Simulation summary

[PET-OMAD-S+D3(BJ) (machine-learned potential)] Sc5In2GaN8 (space group Cm), +1.5% uniaxial strain along [100]: energy relative to the unstrained structure = 2.692 meV atom⁻¹, σ (uniaxial, tension positive) = 5.240 GPa
[EAM (force field)] AlMo6Ti (space group Pm-3, no. 200), uniaxial strain ε = +3% along [111]: energy relative to the unstrained structure = 10.71 meV atom⁻¹, σ (uniaxial, tension positive) = 7.035 GPa
[PET-OMat-S (machine-learned potential)] MnCu2Br6, sheet, under an in-plane biaxial strain of +1.5%: energy relative to the unstrained structure = 1.022 meV atom⁻¹, mean in-plane stress (σ_xx + σ_yy)/2 (negative in compression) = 0.237 N/m
[r²SCAN+rVV10] HfPtS2Se2 (space group Pm), +3% shear strain between [010] and [100]: energy relative to the unstrained structure = 0.636 meV atom⁻¹, tangential stress = 0.305 GPa
[GFN1-xTB (tight binding)] Sn2GeSi (space group P-4m2), -0.5% uniaxial strain along [110]: energy relative to the unstrained structure = 0.087 meV atom⁻¹, σ (uniaxial, tension positive) = -0.216 GPa
[MACE-MPA-0 (machine-learned potential)] Ni3Co4Mn (space group P-4m2, no. 115), uniaxial strain ε = +1% along [001]: energy relative to the unstrained structure = 0.624 meV atom⁻¹, σ (uniaxial, tension positive) = 1.819 GPa
[PBE] B1 zinc(II) oxide, (001) in-plane biaxial strain of +3%: energy relative to the unstrained structure = 8.567 meV atom⁻¹, average of the two in-plane principal stresses (tension taken as positive) = 4.265 GPa
[PBE] ordered In0.2Ga0.8As (space group Imm2, no. 44), (001) in-plane biaxial strain of +2%, no out-of-plane cell relaxation: energy relative to the unstrained structure = 7.381 meV atom⁻¹, average of the two in-plane principal stresses (tension taken as positive) = 2.389 GPa
[PET-OMat-S (machine-learned potential)] AlB2-type yttrium diboride, (0001) in-plane biaxial strain of +2.4%, no out-of-plane cell relaxation: energy relative to the unstrained structure = 15.31 meV atom⁻¹, average of the two in-plane principal stresses (tension taken as positive) = 8.231 GPa
[PET-MAD-S 1.6+D3(BJ) (machine-learned potential)] S (sulphur) (space group P3_221, no. 154), +3% [1-100] uniaxial strain, lateral dimensions fixed: energy relative to the unstrained structure = 0.925 meV atom⁻¹, σ (uniaxial, tension positive) = 0.353 GPa
[PET-OMAD-S (machine-learned potential)] NbZrHfN3 (space group Imm2, no. 44), (001) in-plane biaxial strain of +1.6%: energy relative to the unstrained structure = 8.626 meV atom⁻¹, average of the two in-plane principal stresses (tension taken as positive) = 7.460 GPa
[LDA] ordered WS1.5Se0.5, sheet, +3% uniaxial strain along the shortest lattice vector: energy relative to the unstrained structure = 10.54 meV atom⁻¹, 2D uniaxial stress σ (positive in tension) = 3.902 N/m
[PET-OMat-S (machine-learned potential)] ordered Ge1.5Si1.5N4 (space group Pm, no. 6), (010) in-plane biaxial strain of -2%: energy relative to the unstrained structure = 13.57 meV atom⁻¹, average of the two in-plane principal stresses (tension taken as positive) = -9.465 GPa
[PBEsol] ordered Hf0.25Zr0.75O2 (space group I-42m, no. 121), uniaxial strain ε = +1% along [110]: energy relative to the unstrained structure = 0.761 meV atom⁻¹, σ (uniaxial, tension positive) = 2.301 GPa
[PBE] SnTiBa2O6 (space group P4/mmm, no. 123), +2.4% [001] uniaxial strain, lateral dimensions fixed: energy relative to the unstrained structure = 5.826 meV atom⁻¹, σ (uniaxial, tension positive) = 5.678 GPa
[PET-OMat-S+D3(BJ) (machine-learned potential)] ordered WSe1.75Te0.25 (space group Cm, no. 8), (100) in-plane biaxial strain of +1.2%: energy relative to the unstrained structure = 3.821 meV atom⁻¹, average of the two in-plane principal stresses (tension taken as positive) = 2.412 GPa